Compound	Case	Method	Remark	d_TS(H–O) of the bond formed in the reaction [Å]	d_TS(O–Si) of the bond formed in the reaction [Å]	O–H separation at the saddle point for the bond that breaks [Å]	O–Si separation at the saddle point for the bond that breaks [Å]	Lower limit on the imaginary-mode wavenumber at the TS [cm-1]
amorphous SiO₂ surface bearing 4.1 OH groups per nm²	reaction PhCOOH → C7H5O2* + H* (by O-H scission, opening one of the surface's Si-O bonds; PhCOOH = benzoic acid), 1.45 nm² cell	r²SCAN+rVV10	one patch of a glass that a learned potential made; the slab has a lower form	1.52	1.98	1.02	1.74	74